We ran r2SCAN on Mo3TaS8 [P-6m2] ((0001) biaxial strain, ε∥ = +4.5%, ε⊥ = 0) and found that its DOS near EF (about ±0.4 eV) is 0.191 states/eV per atom. When CrW2S6O3 [Cmmm] is calculated with r2SCAN, the DOS near EF (about ±0.4 eV) is 0.374 states/eV per atom, the spin polarization ratio near the Fermi energy is 39.12 % and the largest local magnetic moment (spin contribution) is 2.811 Bohr magnetons.